Computed values

chalcopyrite CuAlS2 by PET-OMAD-S (machine-learned potential) → ΔH_f -0.84 eV per atom
Hf2Co4AgAu (I4/mmm) by DFT-PBEsol → volume 13.8 Å^3/atom
YAgSeTe (R-3m) by PBE0+SOC → calculated bandgap 2.69 eV
ZrPt (Pmma), using the TiPt cell parameters by PET-OMat-S (machine-learned potential) → lowest zone-center optical phonon frequency (negative if imaginary) 88.48 cm^-1
C40 NbSi2 (P6_222) by DFT-PBEsol → ΔH_f -0.66 eV per atom [lab value: formation enthalpy -32.1 kcal/mol (298 K)]
CaRuGa2 (P4/mmm) by SCAN → ΔH_f -0.40 eV per atom
LiH3SO (C2/m) by r2SCAN+D3(BJ) → volume 11.2 Å^3/atom
BaZrN2O8 (P-3m1) by DFT-PBEsol → electron effective mass m* 0.77 m_0
ZnIr2Te4 (Fd-3m) by DFT-PBEsol → bulk modulus K 81 GPa
Rb2NaInI4 (P2/m), +1.5% equibiaxial strain in (100), other strain components zero by DFT-r2SCAN → ΔE vs. the undeformed cell 1.742 meV atom⁻¹, half-trace of the in-plane stress tensor (compression negative) 0.405 GPa
Li3SbS3Te (R3m) by DFT (LDA) → volume 27.5 Å^3/atom
GaMoO4F (P4/nmm) by G0W0+BSE → binding energy of the lowest Q = 0 exciton 1.639 eV, energy of the first bright exciton 4.891 eV, BSE refractive index at 589 nm 1.836
Al3B2P3As2 (R3m), biaxial ε_∥ = -1.5%, (0001) plane by MACE-MPA-0 (machine-learned potential) → volume 17.7 Å^3/atom
Fr2Ag3Cl5 (C2/m) by DFT-HSE06 → calculated minimum direct energy gap 3.729 eV
KCoTe2 (R3m) by DFT-r2SCAN (remark: doubtful) → hole effective mass (harmonic mean over directions) 0.564 m_0
Lu2Cu2S2TeSe (Cm) by DFT-PBEsol (remark: doubtful) → average high-frequency dielectric constant 10.55, long-wavelength index of refraction (isotropic average) 3.248